DFT results

At the GGA-PBE level, Ta2O5 (space group I4/mmm) (remark: doubtful: it includes the strain energy of another functional's geometry) shows a ΔHf of -2.8 eV per atom. When Ta2O5 (phase not stated) is measured, the formation enthalpy is -2090.9 kJ/mol (298 K).

According to RPBE, LaLuO3 (space group P21/m) (remark: doubtful: it includes the strain energy of another functional's geometry) has a ΔHf of -3.4 eV per atom.